DFT results

At the r2SCAN+rVV10 level, C14H19CrNO2S2 in P-1 shows a mean atomic volume of 9.3 Å3/atom.